Simulation summary

I41/a CaWO4(001) on Cmce Bi2TeO6(010) by r2SCAN+rVV10 -> work of separation 1.21 J/m², shortest distance across 2.33 Å, interface dipole -0.663 eV
V2AlC (0001) on GaF3 (0001) by r2SCAN+rVV10 (remark: this method failed a lab check: work of separation) -> work of separation 2.98 J/m²
CaI2 (0001) on Ba5Nb4O15 (0001) by r2SCAN+rVV10 -> work of separation 0.234 J/m², shortest distance across 3.54 Å, interface dipole 0.219 eV
P21/m MoTe2(001) on P63/mmc K3Sb(0001) by r2SCAN+rVV10 (remark: this method failed a lab check: work of separation) -> work of separation 0.439 J/m²
Cu3Sn (100) on AlP (110) by r2SCAN+rVV10 (remark: this method failed a lab check: work of separation) -> work of separation 1.44 J/m²
P42/mnm MgF2(100) on F-43m AlP(110) by r2SCAN+rVV10 -> work of separation 1.01 J/m², shortest distance across 1.78 Å, interface dipole -0.907 eV
SnS (100) on SnSe (100) [Pnma] by r2SCAN+rVV10 -> work of separation 0.527 J/m², shortest distance across 3.39 Å, interface dipole 0.0514 eV
LiCl (100) on RuAl2 (101) by r2SCAN+rVV10 -> work of separation 0.273 J/m², shortest distance across 3.12 Å, interface dipole -0.537 eV